Calculated properties

We ran r2SCAN+rVV10 on a surface W atom (bonded to 10 W, and to 2 O and Ru of the adsorbate; 0.1 Å above the adsorbate-free surface's top heavy atom) beside reacted RuO4 (split into Ru (on W) and 4 × O (on W)) on adsorbate-free W(110) (coverage = 0.88/nm2) (remark: other products may be lower) and found that its d_min(W–W) is 2.72 Å, its longest W–W bond length is 3.23 Å, its d_min(W_surf–O_ads) is 2.06 Å, its d_max(W–O_ads) is 2.09 Å and its bond length between surface W and adsorbate Ru is 2.85 Å.